Computed values

r2SCAN+rVV10 run on Bi2 Cl1 In1 S4(010) surface [C2/m, monoclinic], 7.8 Å slab (remark: doubtful: it includes the strain energy of another functional's geometry) finished: surface energy = 0.48 J/m2